Calculated properties

Calculations on Hf₆NiGe₂ (space group P6̄2m, #189) (-0.5% [0001] uniaxial strain) with r2SCAN+SOC yield a volume per atom of 18.9 Å³ per atom.

With DFT (r2SCAN), we obtain for CdPb₂Se₃ (space group P3̄m1, #164) an average electron effective mass of 0.23 m0.